1. substitutional F on the N site in the TiN(001)/m-HfO₂(010)/TiN(001) metal–insulator–metal stack, in the interfacial atomic layer of the electrode at interface 1, 5 Ti nearest neighbours, areal density 9.4×10¹³ cm⁻²: LAK (remark: one site in one model; only its sign was checked against measurements) Δφbn (positive if EWF rises) -0.12 eV
2. O vacancy in a TiN(001)/amorphous Al₂O₃/TiN(001) stack, 3.5 angstrom from the electrode's outer atomic plane at interface no. 2, inside non-crystalline Al₂O₃, bonding partners 3 Al, 8.6×10¹³ per square centimetre: DFT-HSE06 (remark: one site in one model; another form of the defect shifts it differently; only its sign was checked against measurements) Δφbn (positive if EWF rises) -0.08 eV